transition-state theory on PBE0-D3(BJ) on r2SCAN+rVV10 geometries predicts that one HF molecule in porous organosilicate glass (SiCOH) with two methyl groups to three Si (modelled as Si27C18O45H54) (remark: not checked against measurements; the glass is a bond-switching model; may hold only below about 10^4 Pa; uncertain by an order of magnitude or more; a real film may be far more permeable; in some cells the top is approximate, as no saddle converged, or a lower path may be missing, or one of the path's saddles is unconfirmed, so the barrier may be too low) has a log10 permeability in mol/(m s Pa) at 25 °C (dilute-gas limit, median of 5 cells) of -11.1.